formula & case & theory & remark & Co-N distance in the transition state (breaking bond) [Å] & magnitude of the transition state's imaginary frequency (rigid slab) [cm-1] & net Bader charge on the adsorbate in the transition state [e] & zero-point correction to the forward barrier [eV] \\
\hline
Co(CO)$_3$(NO)_ad → Co(CO)$_3$_ad + NO_ad on O-precovered CoSi$_2$(111) (Si-term., 2.7 O_ad/nm²) & 1.12 nm² of surface per periodic cell & rev-vdW-DF2 & the surface itself rearranges; DFT didn't follow the whole path & 1.70 & 180 & -0.38 & -0.05 \\